Simulation summary

YIrSi (space group P4/nmm, tetragonal) by r2SCAN -> m(Y) 0.07 μB
CaLa2Mg (space group P4/mmm, tetragonal) by r2SCAN -> net spin moment 0.00 μB per atom
CsTiON (space group Pca21) by r2SCAN -> mean net atomic charge of Cs from Bader analysis 0.82 e, mean net atomic charge of Ti from Bader analysis 2.07 e, mean net atomic charge of O from Bader analysis -1.24 e, mean net atomic charge of N from Bader analysis -1.65 e
Rb3Be2PaO6 (space group P-3m1, trigonal) by HSE06 -> theoretical direct band gap 4.25 eV, theoretical E_g (with SOC) 4.26 eV, theoretical minimum vertical band gap in the presence of SOC 4.26 eV
Na4ThW4O16 (space group I41/a, tetragonal) by r2SCAN -> density-of-states mass of conduction electrons 4.7 mₑ, effective density of states at the conduction band edge at 300 K 2.6e+20 cm^-3, energy separation to the next conduction band 0.00 eV, hole mass 14 mₑ, hole density-of-states effective mass 15 mₑ, N_V (300 K) 1.4e+21 cm^-3
LaAu2ZnGa2 (space group P-3m1, trigonal) by r2SCAN -> lanthanum 5d occupation number per atom 2.2, DOS-weighted average of E − E_F over occupied La 5d states -2.29 eV, lanthanum 4f occupation number per atom 0.1, DOS-weighted average of E − E_F over occupied La 4f states -1.75 eV, gold 5d occupation number per atom 9.6, DOS-weighted average of E − E_F over occupied Au 5d states -5.22 eV
BaBiSe2F (space group P4/nmm, tetragonal) by r2SCAN+rVV10 -> effective mass of electrons in the (001) plane 0.12 mₑ, effective electron mass in the c direction 26 mₑ
Sb4As3Se (space group Pm, monoclinic) by r2SCAN+rVV10 -> interband imaginary permittivity ε″ at 0.5 eV 80, interband imaginary permittivity ε″ at 0.75 eV 71, interband imaginary permittivity ε″ at 1 eV 61, interband imaginary permittivity ε″ at 1.25 eV 58, interband imaginary permittivity ε″ at 1.5 eV 57, interband imaginary permittivity ε″ at 2 eV 40
SrV4O10 (space group P-1) by r2SCAN+U shifted to the HSE06 gap -> theoretical absorption threshold measured from the band-gap energy 0.02 eV, direct optical absorption onset E_onset at 10 μm⁻¹ 2.56 eV, optical absorption coefficient for vertical transitions at a wavelength of 589 nm 0.00 per μm, η_max of an ideal 0.5 μm thick solar cell (direct transitions only) 11.8 %
Na3PuBr6 (space group R3, rhombohedral) by r2SCAN+U -> m(Pu) 4.81 μB
CaLaAg2 (space group P4/mmm, tetragonal) by r2SCAN -> D(E_F) 0.69 per eV per atom
BaTh2NpN5 (space group Immm, orthorhombic) by r2SCAN -> minimum Np–N interatomic distance 2.06 angstrom, minimum Th–N interatomic distance 2.34 angstrom, minimum Ba–N interatomic distance 3.13 angstrom